Calculated properties

At the RPA@r²SCAN level, monoclinic ordered Hf₀.₅Zr₀.₅Cl₂ (space group Pm) shows an energy of mixing from ZrCl2 and HfCl2 in the R3m structure of 2.250 meV/atom.